DFT results

[r²SCAN] Sr2Rh4ZnAs3 (space group P-4m2): bulk resistivity at room temperature = 52.0 micro-ohm cm
[r²SCAN + SOC] BiInO3 (space group Pnma), electrons: Seebeck coefficient at 900 K and a carrier concentration of 1e+18 cm⁻³ = -722 uV/K, Seebeck coefficient at 900 K and a carrier concentration of 1e+19 cm⁻³ = -524 uV/K, Seebeck coefficient at 900 K and a carrier concentration of 1e+20 cm⁻³ = -328 uV/K, Seebeck coefficient at 900 K and a carrier concentration of 1e+21 cm⁻³ = -147 uV/K
[HSE06] CaAgMgF6 (space group No. 102): electronic dielectric constant = 2.34, n = 1.53, birefringence Δn = 0.025, reflectivity below the band gap = 0.044, electronic polarizability = 9.04 Å³ per formula unit
[PBEsol] Eu4Ir (space group No. 141): ħω_p (majority spin) = 1.1 eV, majority-spin density of states at the Fermi level = 0.87 per eV per atom, λep for majority-spin carriers = 0.29, transport e-ph coupling strength of majority-spin electrons = 0.30, spin-resolved plasma frequency (minority channel) = 1.4 eV, Fermi-level DOS of minority-spin electrons = 0.22 per eV per atom
[r²SCAN] cubic double perovskite Ba2ZnWO6, temp. 600 K: 100 × F_cubic/F_harmonic at classical thermal displacements = 22, percent of heat-carrying phonon scattering due to four-phonon processes = 19, percentage contribution of tunneling to thermal conductivity = 20
[r²SCAN + SOC] 1T-ZrSe2 (space group P-3m1), holes (remark: The undoped crystal's own electrons and holes change the coefficient by 10 μV/K or more up to 10¹⁹ per cm³ at 600 K and up to 10¹⁹ at 900 K, and the second set's often at heavier doping and lower temperature too. Those values hang on the gap, and on giving electrons and holes the same relaxation time. r2SCAN usually makes a gap too narrow. HSE06 gives these bands a gap of 0.80 eV): Seebeck coefficient at 300 K and a carrier concentration of 1e+18 cm⁻³ = 479 uV/K, Seebeck coefficient at 300 K and a carrier concentration of 1e+19 cm⁻³ = 288 uV/K, Seebeck coefficient at 300 K and a carrier concentration of 1e+20 cm⁻³ = 128 uV/K, Seebeck coefficient at 300 K and a carrier concentration of 1e+21 cm⁻³ = 33 uV/K
[r²SCAN + SOC] Sb2O(SO4)(TeO3) (space group No. 2), negative charge carriers (e⁻): Seebeck coefficient at 300 K and a carrier concentration of 1e+18 cm⁻³ = -656 uV/K, Seebeck coefficient at 300 K and a carrier concentration of 1e+19 cm⁻³ = -458 uV/K, Seebeck coefficient at 300 K and a carrier concentration of 1e+20 cm⁻³ = -264 uV/K, Seebeck coefficient at 300 K and a carrier concentration of 1e+21 cm⁻³ = -87 uV/K
[r²SCAN] LaGaOS2 (space group Pbcm): one-dimensional rms displacement of La atoms at 0 K = 0.037 Å, one-dimensional rms displacement of Ga atoms at 0 K = 0.039 Å, one-dimensional rms displacement of O atoms at 0 K = 0.055 Å, one-dimensional rms displacement of S atoms at 0 K = 0.052 Å
[r²SCAN + SOC] ScIr3Si7 (space group R-3c), holes (remark: The undoped crystal's own electrons and holes change the coefficient by 10 μV/K or more up to 10²⁰ per cm³ at 300 K, up to 10²⁰ at 600 K and up to 10²⁰ at 900 K, and the second set's often at heavier doping and lower temperature too. Those values, of which some even have their sign reversed, hang on the overlap, and on giving electrons and holes the same relaxation time. HSE06 gives these bands no gap): Seebeck coefficient at 900 K and a carrier concentration of 1e+18 cm⁻³ = -18 uV/K, Seebeck coefficient at 900 K and a carrier concentration of 1e+19 cm⁻³ = -16 uV/K, Seebeck coefficient at 900 K and a carrier concentration of 1e+20 cm⁻³ = 7 uV/K, Seebeck coefficient at 900 K and a carrier concentration of 1e+21 cm⁻³ = 57 uV/K
[r²SCAN] Ba3TmRu2O9 (space group P63/mmc): one-dimensional rms displacement of Ba atoms at 0 K = 0.038 Å, one-dimensional rms displacement of Tm atoms at 0 K = 0.028 Å, one-dimensional rms displacement of Ru atoms at 0 K = 0.030 Å, one-dimensional rms displacement of O atoms at 0 K = 0.060 Å
[r²SCAN+rVV10 and r²SCAN] CsAuSe (space group No. 63): peak center of the strongest Raman line = 200 1/cm, percentage contribution of the strongest mode to the total integrated Raman intensity = 43, scattering efficiency of the strongest Raman line = 210 ×10⁻⁹ per cm per sr, Raman scattering efficiency dS/dΩ summed over all modes = 500 ×10⁻⁹ per cm per sr, isotropic average of the electronic dielectric tensor = 4.50
[r²SCAN and HSE06] Zn4MnS5 (space group No. 156): electronic dielectric constant = 5.11, ε0 − ε∞ = 2.97, n = 2.26, birefringence Δn = 0.016, reflectivity below the band gap = 0.149, electronic polarizability = 27.5 Å³ per formula unit
[HSE06 + SOC] SrAgSF (space group P4/nmm), holes: Seebeck coefficient at 300 K and a carrier concentration of 1e+18 cm⁻³ = 644 uV/K, Seebeck coefficient at 300 K and a carrier concentration of 1e+19 cm⁻³ = 446 uV/K, Seebeck coefficient at 300 K and a carrier concentration of 1e+20 cm⁻³ = 249 uV/K, Seebeck coefficient at 300 K and a carrier concentration of 1e+21 cm⁻³ = 70 uV/K
[r²SCAN + SOC] Li2PtH6 (space group No. 225), valence-band holes: Seebeck coefficient at 600 K and a carrier concentration of 1e+18 cm⁻³ = 794 uV/K, Seebeck coefficient at 600 K and a carrier concentration of 1e+19 cm⁻³ = 596 uV/K, Seebeck coefficient at 600 K and a carrier concentration of 1e+20 cm⁻³ = 398 uV/K, Seebeck coefficient at 600 K and a carrier concentration of 1e+21 cm⁻³ = 204 uV/K
[r²SCAN] Ba3Hf2TiO9 (space group No. 164), temp. 600 K: 100 × F_cubic/F_harmonic at classical thermal displacements = 19, percent of heat-carrying phonon scattering due to four-phonon processes = 17, percentage contribution of tunneling to thermal conductivity = 23
[r²SCAN] Sc3CuO (space group No. 63): relative increase in electrical resistivity with temperature at 300 K = 0.38 % per K, ρ(77 K) = 13 micro-ohm cm, 300 K resistivity of a 8 nm line along the most conductive of the three axes = 81 micro-ohm cm, 300 K current-weighted mean free path of conduction electrons = 1.9 nm, Drude scattering time τ at 300 K = 8.4 fs, electronic thermal conductivity from the Wiedemann–Franz law at 300 K = 7.0 W m-1 K-1